Computed values

Cs2PbCdBr5Cl [Pmmm] was studied in r2SCAN meta-GGA (remark: doubtful: the cell and its end members may not have kept one structure), where its Cs$_{2}$PbCdBr$_{6}$–Cs$_{2}$PbCdCl$_{6}$ mixing energy (P4/mmm endmembers as reference) equals 11.76 meV/atom.